MnGe (P213), (001) surface, 4.8 Å film
functional: DFT-PBE
work function: 4.52 eV

(0 0 1)-oriented lithium nitride hydride surface (I41/a), 12.3 Å film
functional: PBE+D4
theoretical direct band gap: 1.298 eV